DFT results

According to optB88-vdW//rev-vdW-DF2, the SiCl₃F* → SiCl₃* + F* step on the Si-terminated PtSi(011) slab (axes b < a < c) (remark: the same calculation in rev-vdW-DF2 missed its lab check) has an activation barrier from the adsorbed reactant of 0.99 eV and an energy of the transition state relative to the gas-phase reactant of 0.49 eV.
According to r2SCAN+rVV10//rev-vdW-DF2, Al–H bond scission of AlH* to Al* + H* over Rh(111) (remark: the same calculation in rev-vdW-DF2 missed its lab check; an earlier saddle may be higher; the slab's lower magnetic state isn't used) has an activation barrier from the adsorbed reactant of 0.09 eV.
At the RPBE//rev-vdW-DF2 level, the reaction HN(CH3)2* → N(CH3)2* + H* on Si-terminated Mo5Si3(110) shows an activation barrier from the adsorbed reactant of 0.74 eV and an energy of the transition state relative to the gas-phase reactant of 0.53 eV.
According to r2SCAN+rVV10//rev-vdW-DF2, the reaction MoF* → Mo* + F* on Mo(110) precovered with 10.7 F per nm² (in-plane cell area 1.12 nm²) (remark: the same calculation in rev-vdW-DF2 missed its lab check on clean surfaces' barriers; the layer rearranges into a higher form than its reference, and a lower one may exist; the layer has a lower arrangement that the search missed; the saddle has no imaginary mode on a rigid slab) has an activation barrier from the adsorbed reactant of 0.41 eV and a reverse activation barrier from the separately adsorbed products of 0.19 eV.
At the r2SCAN+rVV10//rev-vdW-DF2 level, the bond scission of adsorbed NCCN that gives CCN* and N* on ruthenium (10-15) (remark: the same calculation in rev-vdW-DF2 missed its lab check) shows an activation barrier from the adsorbed reactant of 1.03 eV.
According to RPBE//rev-vdW-DF2, the reaction Al(CH3)2Cl* → Al(CH3)2* + Cl* on Al-terminated γ-TiAl(110) precovered with 8.8 Cl per nm² (in-plane cell area 1.37 nm²) (remark: the surface itself rearranges; the layer rearranges into a lower form than its reference; an adsorbed state may be short-lived; the barrier may be far too high, as the path may not begin at the reactant's lowest pose; counts from the reactant's rearranged layer; the search may have missed a lower arrangement of the layer; may include a further rebuilding of the surface; the layer is metastable; getting through the layer probably has a higher barrier; the reactant is unbound in this method, so this means little) has an activation barrier from the adsorbed reactant of 2.58 eV.
According to rev-vdW-DF2, the reaction Ir(hfac)(CO)2* → Ir(hfac)(CO)* + CO* on Ir(111) (hfac: hexafluoroacetylacetonate) (remark: this method missed its lab check) has an activation barrier from the adsorbed reactant of 0.32 eV and an energy of the transition state relative to the gas-phase reactant of -2.53 eV.
According to RPBE//rev-vdW-DF2, the reaction Mo((CH3)3CN)2(N(CH3)2)2* → Mo(CH3C(CH2)(CH3)N)((CH3)3CN)(N(CH3)2)2* + H* on Si-terminated hexagonal MoSi2(10-11) (remark: a lower path, on which other bonds change too, may exist; the reactant is unbound in this method, so this means little) has an activation barrier from the adsorbed reactant of 2.15 eV.
At the rev-vdW-DF2 level, the reaction CNH2* → NH2* + C* on Si-terminated CoSi2(111) (remark: this method missed its lab check) shows an activation barrier from the adsorbed reactant of 1.58 eV.
According to RPBE//rev-vdW-DF2, the reaction Si(CH3)2(N(C(CH3)(NCH3))(CH3))* → Si(CH3)(N(C(CH3)(NCH3))(CH3))* + CH3* on Cu(111) has an activation barrier from the adsorbed reactant of 1.37 eV.
At the optB88-vdW//rev-vdW-DF2 level, AlHI* → AlH* + I* on Al/Ir-terminated IrAl(110) (remark: the same calculation in rev-vdW-DF2 missed its lab check; a bond is so stretched that an adsorbate may be little more than its pieces; the barrier may be far too high, as the path may not begin at the reactant's lowest pose; DFT didn't follow the whole path; the saddle is mainly another motion than the bond's breaking) shows an activation barrier from the adsorbed reactant of 0.75 eV.
According to r2SCAN+rVV10//rev-vdW-DF2, the surface dissociation step SiC(ad) → C(ad) + Si(ad) on CoAl(110), Al/Co termination (remark: the same calculation in rev-vdW-DF2 missed its lab check; the slab's lower magnetic state isn't used) has an activation barrier from the adsorbed reactant of 0.39 eV.
According to rev-vdW-DF2, the elementary step *SiH₂ → *SiH + *H on the Ni/Si-terminated (010) facet of NiSi in the cell setting with b < a < c (remark: this method missed its lab check; the saddle has no imaginary mode on a rigid slab) has an activation barrier from the adsorbed reactant of 0.15 eV.
At the r2SCAN+rVV10//rev-vdW-DF2 level, SiCl₂OC(CH₃)(CHC(CH₃)(O))* → SiClOC(CH₃)(CHC(CH₃)(O))* + Cl* on the Ru/Si-terminated (110) surface of CsCl-type RuSi (remark: the same calculation in rev-vdW-DF2 missed its lab check; the saddle has no imaginary mode on a rigid slab) shows an activation barrier from the adsorbed reactant of 0.73 eV.
According to RPBE//rev-vdW-DF2, the reaction SiH3N(CH3)2* → SiH2N(CH3)2* + H* on Ni-terminated δ-Ni2Si(100) (axes b < a < c) (remark: it probably has a faster way to split) has an activation barrier from the adsorbed reactant of 0.07 eV and an energy of the transition state relative to the gas-phase reactant of -1.07 eV.
At the RPBE//rev-vdW-DF2 level, AlBrI₃* → AlBrI₂* + I* on Al/Sc-terminated Al₃Sc(111) shows an activation barrier from the adsorbed reactant of 0.28 eV.